Computed values

monoclinic Sn5Cd3O8 in Cm, no. 8, +2.4% biaxial strain in the (001) plane by rVV10 → volume 18.4 Å³ per atom
SnSb2Te4 in R-3m, +0.8% biaxial strain in the (0001) plane by rev-vdW-DF2 → strain normal to the (0001) plane -0.899 %
LaYO3 in P3m1, on the lattice of LaScO3 by LAK → calculated band gap 4.80 eV
ZrV2HfSi4 in Pmm2, at 4 GPa by LAK → density of states within about 0.2 eV of the Fermi level 0.394 states/eV per atom